Computed values

tetragonal tungsten silicide WSi$_{2}$ [I4/mmm, #139], indium atom occupying a silicon lattice site (InSi)
functional: PBEsol on r2SCAN geometries
remark: not checked against measurements; may not be converged with the cell's size
solution energy of In relative to bulk In and bulk Si: 2.44 eV

methyl-terminated amorphous SiO$_{2}$ with residual OH (2.8 Si-CH$_{3}$ and 1.4 OH per nm²), a model of SiOCH, (1,3-cyclohexadiene)(p-cymene)ruthenium adsorbed on a full inhibitor layer of (dimethylamino)trimethylsilane (bound by SiMe3(NMe2) + H* → SiC3H9* + C2H7N; 0.7 per nm²), surface cell area 1.45 nm²
functional: rev-vdW-DF2//r2SCAN+rVV10
remark: not checked against measurements; one patch of a glass that a learned potential made; the slab may have a lower form
molecular adsorption energy (negative if bound): -0.73 eV

HCl on Ru(0001) with 7.9 preadsorbed Cl atoms per nm², supercell area of 1.02 nm²
functional: RPBE//rev-vdW-DF2
remark: the same calculation in rev-vdW-DF2 missed its lab check on clean surfaces
ΔE$_{ads}$ (negative for stable adsorption): 0.08 eV

gas-phase reaction V(NMe2)4 + NH3 → V(NH2)(NMe2)3 + HNMe2
functional: r2SCAN-D4//PBE0-D3(BJ)
remark: not checked against measurements
reaction enthalpy ΔH$_{r}$ at T = 298 K: 20.3 kJ mol⁻¹